First-principles data

revPBE gives the (110) facet of cubic BAs (space group F$\bar{4}$3m) (8.5 Å film) (remark: doubtful: it includes the strain energy of another functional's geometry) a surface energy of 1.3 J/m2.
PET-OMAD-S (machine-learned potential) gives the (11$\bar{2}$0) facet of Si$_{5}$CGe$_{4}$ (space group R3m) (5.6 Å film) a surface energy of 0.9 J/m2.
GGA-PBE gives the (11$\bar{2}$0) facet of rhombohedral NbLiO$_{3}$ (space group R3c) (10.3 Å film) (remark: doubtful: it includes the strain energy of another functional's geometry) a surface energy of 1.0 J/m2.
WC gives the (0001) facet of hexagonal close-packed Zn (9.8 Å film) (remark: doubtful: it includes the strain energy of another functional's geometry) a surface energy of 0.5 J/m2. Experiment gives it a surface energy of 0.4 J/m² (single crystal, (0001) face, 298 K, approximate value, cleavage).
GGA-PBEsol predicts that the (111) facet of NiAl$_{3}$ (space group Pm$\bar{3}$m) (6.7 Å film) (remark: doubtful: it includes the strain energy of another functional's geometry) has a surface energy of 0.9 J/m2.
PET-OMat-S (machine-learned potential) gives the (001) facet of rock-salt HfC (4.7 Å film) a surface energy of 1.8 J/m2. Experimentally, HfC (phase not stated) has a mean surface energy of 1.825 J/m² (1773 K, multiphase equilibrium).
GGA-PBEsol gives the (110) facet of ordered Hf$_{0.5}$Ti$_{0.5}$GeSi (space group F222) (6.5 Å film) a surface energy of 1.8 J/m2.
GGA-PBE predicts that the (110) surface of ZrGeTe4 (space group Cmc21) (7.7 Å film) has a surface energy of 0.5 J/m2.